Simulation summary

amorphous indium zinc oxide with an atomic In:Zn ratio of 1:2, H atom (neighbours Zn at 1.83 Å (which has 3 O), In at 1.95 Å (4 O), In at 2.16 Å (5 O); nearest O at 2.72 and 2.75 Å) at an O vacancy holding one H (charge +1; as H on metal; the missing O was bonded to 2 In and 2 Zn; nearest metals Zn at 1.9 Å, In at 2.1 Å, In at 2.3 Å, Zn at 2.9 Å and Zn at 3.5 Å) by LAK on r2SCAN geometries (remark: such values missed their lab check, which had only other elements; a learned potential made the glass; the sign means little, as η is near 1) -> quadrupole coupling C_Q of ²H 0.035 MHz, field-gradient asymmetry η 0.90
gas-phase reaction SnCl3I → SnCl2I + Cl by ωB97M-V//PBE0-D3(BJ) -> bond dissociation enthalpy at 298 K 342.6 kJ/mol, Gibbs energy of reaction at 298 K and 1 bar 299 kJ/mol, Gibbs energy of reaction at 500 K and 1 bar 268 kJ/mol, Gibbs energy of reaction at 700 K and 1 bar 237 kJ/mol
amorphous form of InGaZnO₄, In atom (bonded to 5 O; 3.52 Å from the defect) at interstitial H (charge -1; as H on metal; nearest metals Ga at 1.6 Å, Zn at 1.8 Å, Ga at 2.9 Å, In at 3.0 Å and Ga at 3.2 Å) by LAK on r2SCAN geometries (remark: such values missed their lab check, which had only other elements; a learned potential made the glass; usually not the lowest form at this charge) -> quadrupole coupling C_Q of ¹¹⁵In 129 MHz
H adsorbed on clean Ni(111), coverage 9.6 nm⁻², 0.62 nm² cell by r2SCAN+rVV10 (remark: its electronic state is in doubt) -> number of broken back bonds in the cell 0.0
Y3Ag3Ga8 in Immm, r2SCAN structure, axes a < b < c by DFT (r2SCAN) -> mean Fermi velocity 6.09 ×10⁵ m/s
beta-Si3N4 in P63/m, P on N's site, on the N site with 3 Si neighbours at a mean 1.73 Å, net spin 1 μB at charge +1 and 0 μB at charge 0, in a metastable form at charge 0 by DD-r2SCAN (remark: one charge is never the lowest (negative U)) -> transition level above valence band (+1/0) 2.59 eV, transition level below conduction band (+1/0) 4.36 eV
amorphous SiO2 with 4.1 OH per nm², reaction O-[C4H12NSi]* + HfCp(OMe)3 → O-Hf(C5H5)(OMe)2* + [C4H12NSi]OMe (HfCp(OMe)3 = (cyclopentadienyl)trimethoxohafnium) at a full inhibitor layer of bis(dimethylamino)dimethylsilane (bound by SiMe2(NMe2)2 + H* → SiC4H12N* + C2H7N; 2.1 per nm²), less one molecule per cell,, 1.45 nm² cell by HSE06-D3(BJ)//r2SCAN+rVV10 (remark: not checked against measurements; one patch of a glass that a learned potential made; the reference layer relaxed to a lower form; the slab has a lower form) -> reaction energy (from the separated reactants to the adsorbed products) -0.05 eV, reaction energy (from the separated reactants to the separated products) -0.04 eV
a free-standing (111) film of 8 cation layers cut from polar orthorhombic (Pca21) ZrO2, polar axis c, with 4 H2O taken up on each face per 46 Å² cell by r2SCAN on r2SCAN+rVV10 geometries (remark: not checked against measurements; includes the effect of the field from its faces' net charge) -> excess energy per surface area (mean of both faces, relative to the crystal and free H2O at 0 K) -0.136 J/m², energy relative to the bulk monoclinic (P21/c) phase and free H2O at 0 K 25.8 meV per cation
interstitial O₂ in amorphous Ga-Zn-O (Ga:Zn = 5:1), charge 0, as a triplet O2 molecule, with O bonded to no metal, and O bonded to no metal by DFT (r2SCAN) (remark: a learned potential made the glass) -> O-O bond length 1.209 Å, highest harmonic wavenumber of the defect's atoms, with the host held 1565 cm-1, mean Bader charge of that O -0.05 e
the reaction SiH2F* → SiH2* + F* on Ni/Si-terminated NiSi(111) by harmonic transition-state theory on optB88-vdW//rev-vdW-DF2 (remark: the same calculation in rev-vdW-DF2 missed its lab check on barriers) -> log10 of the forward rate constant in s⁻¹ (200 °C) 6.0, log10 of the forward rate constant in s⁻¹ (300 °C) 7.1, log10 of the forward rate constant in s⁻¹ (400 °C) 7.9, log10 of the backward rate constant in s⁻¹ (300 °C, per site at unit coverages) 3.6
gas-phase reaction Al(C2H5)2Cp → Al(C2H5)2 + Cp by r2SCAN+rVV10//PBE0-D3(BJ) (remark: not checked against measurements) -> reaction enthalpy at 298 K 325.4 kJ/mol
ZrNi₂Al₅ in I4/mmm by RPBE + Boltzmann transport (remark: the same calculation in r2SCAN missed its lab check) -> phonon-limited resistivity at 373 K (along a) 16.1 μΩ cm, phonon-limited resistivity at 373 K (along c) 36.4 μΩ cm, phonon-limited resistivity at 373 K (averaged over directions) 19.8 μΩ cm
bare (100) facet of MgO, reaction MgCl2* + PMe3(g) → MgCl2(PMe3)* at a top Mg atom (originally bonded to 5 O), 1.41 nm² cell by rev-vdW-DF2//r2SCAN+rVV10 (remark: not checked against measurements; a state may be metastable) -> reaction energy of the ligand's uptake -0.74 eV
Si(100)-(2×1), with one H on each dimer atom versus methylated amorphous SiO2 (a model of SiOCH), with 2.8 Si-CH3 and 1.4 OH per nm², initial uptake of bis(ethylcyclopentadienyl)ruthenium after the inhibitor butylphosphonic acid (100 Pa; a full layer wherever it stays), precursor at 10 Pa by transition-state theory on optB88-vdW//r2SCAN+rVV10 (no better than guessing on published processes) (remark: r2SCAN+rVV10 missed its lab check on sticking probabilities; first steps on ideal surfaces, not a film's selectivity; one patch of a glass that a learned potential made; the slab may have a lower form; this approach missed its lab check on selectivity) -> log10 of the uptake rate on H-terminated Si over that on SiOCH (150 °C) -53.3, log10 of the uptake rate on H-terminated Si over that on SiOCH (250 °C) -43.8, log10 of the uptake rate on H-terminated Si over that on SiOCH (350 °C) -37.1
ε-titanium monoxide by optB88-vdW//rev-vdW-DF2 (remark: not checked against measurements) -> harmonic free energy of formation at 200 °C (from solid Ti and O2 gas at 1 bar) -2.556 eV/atom, harmonic free energy of formation at 300 °C (from solid Ti and O2 gas at 1 bar) -2.503 eV/atom, harmonic free energy of formation at 400 °C (from solid Ti and O2 gas at 1 bar) -2.451 eV/atom
freestanding 6-cation-layer (2̄01) slab cleaved from bulk C2/m β-Ga₂O₃, indexed on a 12.2 × 3.0 × 5.8 Å cell, at -2% biaxial strain, bare by PBEsol on r2SCAN+rVV10 geometries (remark: not checked against measurements) -> surface energy (mean of both faces, relative to the equally strained crystal) 1.05 J/m², energy relative to the bulk β (C2/m) phase without strain 261.1 meV per cation, energy of the equally strained crystal that it was cut from relative to the bulk β (C2/m) phase without strain 26.2 meV per cation, magnitude of the difference between its faces' vacuum levels 0.00 eV
transition state of the gas-phase ligand exchange Ir(EtCp)(chd) + Al(CH3)3 → Ir(CH3)(chd) + Al(EtCp)(CH3)2, singlet path, step 2 of 2; chd: 1,3-cyclohexadiene by ωB97X-D3(BJ) -> magnitude of the imaginary frequency 87 cm-1, Ir-Al distance (additional bond between the two reactants) 2.47 Å, Ir-Al Mayer bond order (additional bond between the two reactants) 0.31, Ir-C distance (additional bond between the two reactants) 2.20 Å, Ir-C Mayer bond order (additional bond between the two reactants) 0.50, total Hirshfeld charge on the first reactant's atoms 0.03 e
aluminum nitride, antisite Al on the N sublattice, charge 0, spin 1, about C3v symmetry, nucleus: Al with 4 Al at 2.29 to 2.33 Å, part of the defect and with the most spin by PBEsol on HSE06 geometries -> quadrupole coupling eQVzz/h of ²⁷Al -24.3 MHz, net spin on the atom (in its Voronoi cell) 0.725 electrons
amorphous 4:2:3 indium-gallium-zinc oxide, O atom (bonded to 4 Zn; 2.75 Å from the defect) at an O vacancy holding one H (charge -1; as H on metal; the missing O was bonded to 1 In, 1 Ga and 2 Zn; nearest metals Zn at 1.6 Å, In at 2.0 Å, In at 2.2 Å, Zn at 2.3 Å and Ga at 3.0 Å) by LAK on r2SCAN geometries (remark: such values missed their lab check; a learned potential made the glass; it may ionize in a larger cell; metals trap two of the electrons, and in HSE06 such forms are almost never as stable as charge +1) -> quadrupole coupling C_Q of ¹⁷O 0.40 MHz
titanium in P6₃/mmc, substitutional S solute on the Ti site at the (0001) deformation fault (I2) by DFT (r2SCAN) (remark: this method probably overstates the magnetism) -> magnetic moment of S (on the site nearest the fault plane) 0.00 μB
Si(100)-(2×1) surface with every dimer terminated by one H per atom, loaded with 0.8 HCl/nm², 1.18 nm² cell by r2SCAN+rVV10 (remark: a rebuilt layer, which a real surface needn't reach; this method missed its lab check on level shifts) -> highest occupied level of the slab (relative to vacuum) -5.44 eV, lowest unoccupied level of the slab (relative to vacuum) -3.97 eV
aqueous oxidation of the Si-Si bond of SiH(OH)-SiH2 in the ring SiH(OH)(SiH2)4 (a cluster model of amorphous silicon) by H2O2, 3 further explicit waters, etchant at 1 mol/L, an alternative to the lowest path found, multistep oxidation by r2SCAN-D4/SMD//B3LYP-D4 (remark: this method missed its lab check) -> Gibbs energy barrier at 25 °C (largest rise from the reactants or any minimum reached first) 56.2 kJ/mol
Al3Sc in Pm-3m, free-standing 0.94 nm thick (111) film, 4 atomic layers, 300 K, current along [1-21] by RPBE on rescaled r2SCAN geometries (remark: not checked against measurements) -> ballistic conductance per width 6.15 G₀/nm, ballistic conductance per cross-sectional area 0.499 ×10¹⁵ S/m², ratio to the bulk's ballistic conductance per area 0.897, ratio to the bulk's conductivity (at the same constant relaxation time) 0.443
wurtzite AlN co-doped with Ca (4.17% of cation sites) and Ta (2.08% of cation sites), stress-free, one quasi-random Al45Ca2TaN48 cell by DFT (PBEsol) (remark: not checked against measurements) -> lattice constant a 3.149 Å, lattice constant c 5.013 Å
the gas-phase dissociative electron attachment e⁻ + HfCl3(NHMe) → HfCl3 + NHMe⁻ by r2SCAN-D4//ωB97X-D3(BJ) (remark: not checked against measurements) -> thermochemical threshold energy at 0 K 3.98 eV
amorphous In-Ga oxide (In:Ga = 1:1), O atom (bonded to 3 In and 1 Ga; 3.26 Å from the defect) at an O vacancy holding one H (charge -1; as H on metal; the missing O was bonded to 1 In and 2 Ga; nearest metals Ga at 1.9 Å, Ga at 2.1 Å, In at 2.2 Å, In at 3.5 Å and Ga at 3.7 Å) by HSE06 on r2SCAN geometries (remark: such values missed their lab check; a learned potential made the glass; metals trap two of the electrons, and in HSE06 such forms are almost never as stable as charge +1) -> quadrupole coupling C_Q of ¹⁷O -1.95 MHz
the reaction Ta(N(CH3)2)* → Ta* + N(CH3)2* on Si-terminated TaSi2(10-12) by RPBE//rev-vdW-DF2 (remark: the surface itself rearranges) -> activation barrier from the adsorbed reactant 1.41 eV
CH₂C* → CH₂* + C* on Si-terminated TiSi₂(111) in the C54 structure by harmonic transition-state theory on RPBE//rev-vdW-DF2 (remark: the surface itself rearranges) -> log10 of the backward rate constant in s⁻¹ (300 °C, per site at unit coverages) 3.7
Mg–Ta pair (neutral atoms, isolated), lowest electronic state found, spin-unrestricted by scalar-relativistic MP2 (remark: unlike r2SCAN's) -> net number of unpaired spins (0.3 Å apart) 1, net number of unpaired spins (0.6 Å apart) 1, net number of unpaired spins (1.4 Å apart) 5, net number of unpaired spins (1.5 Å apart) 3, net number of unpaired spins (1.6 Å apart) 5, net number of unpaired spins (2.4 Å apart) 3
Mn at the bcc-Mo Σ17 (530)[001] symmetric tilt grain boundary, substituting for Mo 3.6 Å from the boundary plane, one solute atom per 0.87 nm² by DFT (r2SCAN) (remark: this method missed its lab check) -> segregation energy from a substitutional site in bulk Mo (negative if bound) 0.10 eV
gas-phase reaction Si(NMe2)(OiPr)3 → Si(OiPr)3 + NMe2 by a collision-limit estimate on PBE0-D3(BJ) (remark: not checked against measurements) -> log10 of an upper bound on the high-pressure rate constant in s⁻¹ (200 °C) -24.5, log10 of an upper bound on the high-pressure rate constant in s⁻¹ (300 °C) -16.7, log10 of an upper bound on the high-pressure rate constant in s⁻¹ (400 °C) -11.2
scission of chemisorbed SiCl₂CH₃ into adsorbed SiClCH₃ and adsorbed Cl on CsCl-type RuSi(110) with Ru/Si termination by harmonic transition-state theory on optB88-vdW//rev-vdW-DF2 (remark: the same calculation in rev-vdW-DF2 missed its lab check on barriers) -> log10 of the forward rate constant in s⁻¹ (200 °C) 5.0, log10 of the forward rate constant in s⁻¹ (300 °C) 6.4, log10 of the forward rate constant in s⁻¹ (400 °C) 7.3, log10 of the backward rate constant in s⁻¹ (300 °C, per site at unit coverages) 10.2